Computed values

formula  space group  method  bulk resistivity at room temperature [μΩ cm]
Ti2TaVC4  P2/m  GGA-PBEsol  25.3